At the CHGNet 0.3.0 (machine-learned potential) level, ZrCe2O6 (I4/mmm) shows an energy relative to the Immm structure of 6.06 meV/atom.

At the MACE-MPA-0 (machine-learned potential) level, LiC (P63/mmc) shows an energy relative to the Immm structure of 2077 meV/atom.

According to MACE-MPA-0 (machine-learned potential), Ag8S (Immm) (initially of Imm2 symmetry) has an energy relative to the Immm structure of 0.000 meV/atom.

According to PBE, NiIn3 (Pm-3m) (remark: doubtful: it includes the strain energy of another functional's geometry) has an energy relative to the Immm structure of 252.3 meV/atom.

According to PET-OMat-S (machine-learned potential), TiGe2 (P6/mmm) has an energy relative to the Immm structure of 180.0 meV/atom.

At the PBEsol level, zinc-blende BiIn shows an energy relative to the Immm structure of 48.02 meV/atom.